{"compound": "orthorhombic HoZn3", "space_group": "Pnma", "method": "r²SCAN", "imaginary part of the interband dielectric function at 0.5 eV": 62, "imaginary part of the interband dielectric function at 0.75 eV": 42, "imaginary part of the interband dielectric function at 1 eV": 41, "imaginary part of the interband dielectric function at 1.25 eV": 31, "imaginary part of the interband dielectric function at 1.5 eV": 30, "imaginary part of the interband dielectric function at 2 eV": 20}
{"compound": "epsilon-Au3In", "method": "r²SCAN", "ωp [eV]": 8.12, "square root of the mean-square Fermi velocity [×10⁵ m/s]": 12.7, "ρ·λ [×10⁻¹⁶ Ω m²]": 9.82, "ωp,min [eV]": 7.61, "largest principal plasma frequency [eV]": 8.86, "resistivity–mean free path product along the best axis [×10⁻¹⁶ Ω m²]": 8.50}
{"compound": "tetragonal LaRhAuGe2", "space_group": "P4/nmm", "method": "r²SCAN", "ρλ along the worst axis [×10⁻¹⁶ Ω m²]": 20.2}
{"compound": "rhombohedral Mg4Pt2Cu", "space_group": "R-3m", "method": "r²SCAN", "hyperbolic window width [eV]": 0.00, "interband ε2 averaged over 800–2500 nm": 42}
{"compound": "YMgAu", "space_group": "P-62m", "method": "r²SCAN", "real part of the dielectric function at 633 nm": -8.9, "ε″(633 nm)": 20}
{"compound": "Na5PbO5", "space_group": "C2/m", "method": "r²SCAN", "average Bader volume of Na [Å^3]": 8.9, "average Bader volume of Pb [Å^3]": 14.3, "average Bader volume of O [Å^3]": 18.2}
{"compound": "tetragonal Sc2Ni6P5", "space_group": "I4/mmm", "method": "r²SCAN", "heat of formation [eV/atom]": -0.9}
{"compound": "orthorhombic Y3CTe2", "space_group": "Immm", "method": "r2SCAN+rVV10", "carbon electric field gradient (Vzz) [×10²¹ V/m²]": 2.44, "η of the EFG at C": 0.08, "tellurium electric field gradient (Vzz) [×10²¹ V/m²]": 9.09, "η of the EFG at Te": 0.32}
{"compound": "monoclinic Rb2NaUCl8", "space_group": "P2/m", "method": "HSE", "calculated smallest valence-to-conduction band separation at the same k-point [eV]": 2.31}
{"compound": "rhombohedral W6Mo", "space_group": "R-3", "method": "r²SCAN", "elastic constant C11 [GPa]": 518, "elastic constant C12 [GPa]": 206, "elastic constant C13 [GPa]": 216, "elastic constant C33 [GPa]": 508, "elastic constant C44 [GPa]": 165, "elastic constant C14 [GPa]": -7.8}
{"compound": "Mg6Ir3Zn", "space_group": "C2/m", "method": "r²SCAN", "lightness in the CIE L*a*b* color space": 76, "colour parameter a*": 0.00, "b* value": 2, "C* value in CIELAB color space": 2}
{"compound": "RbHoMgCl6", "space_group": "P-31c", "method": "r2SCAN+rVV10", "VB1–VB2 splitting [eV]": 0.00}
{"compound": "orthorhombic Co2IrPt3", "space_group": "Cmmm", "method": "r²SCAN", "Co 3d partial density of states at the Fermi level per eV per Co atom": 0.73, "Ir 5d partial density of states at the Fermi level per eV per Ir atom": 1.39, "Pt 5d partial density of states at the Fermi level per eV per Pt atom": 0.50}
{"compound": "HfZrRh", "space_group": "Cmcm", "method": "r²SCAN", "DOS at EF with SOC [per eV per atom]": 0.69, "binding energy per atom relative to free atoms (SOC included) [eV/atom]": 6.24}
{"compound": "monoclinic La2RuAgZn", "space_group": "P21/m", "method": "r²SCAN", "elastic constant C46 [GPa]": -1.7}
{"compound": "triclinic C10H7Br2NO2", "space_group": "P-1", "method": "r2SCAN+rVV10", "CBM effective mass [m_e]": 9.20}